Computed values

Crystal; Functional; Result
vanadium occupying one W lattice site in 2H-WS2 (free-standing monolayer, ε_xx = ε_yy = +2%); dielectric-dependent range-separated hybrid r2SCAN; "lowest-energy charge state for a mid-gap Fermi level -1 e; largest stable q (signed) 0.00 e; lowest thermodynamically stable charge state -1 e"
substitutional Ag on the Se site in freestanding 2H-WSe2 monolayer; r2SCAN+rVV10; lowest-energy charge state for a mid-gap Fermi level 0.00 e